compound; symmetry; case; functional; remark; mean phonon-defect scattering rate (2 THz) [ns⁻¹]; mean phonon-defect scattering rate (3 THz) [ns⁻¹]; mean phonon-defect scattering rate (4 THz) [ns⁻¹]; mean phonon-defect scattering rate (6 THz) [ns⁻¹]; mean phonon-defect scattering rate (8 THz) [ns⁻¹]; mean phonon-defect scattering rate (12 THz) [ns⁻¹]
3C-SiC; F-43m; substitutional Nb on the C site, charge state +3, off-site Nb (interstitial–vacancy-like), free-carrier scattering neglected, defect concentration 1×10²⁰ cm⁻³; PBEsol (partly with r2SCAN force constants) + T-matrix and Boltzmann transport; "the same calculation in r2SCAN missed its lab check on dopants that give free carriers; the defect's scattering is probably a little low"; 1.6; 14; 160; 330; 210; 230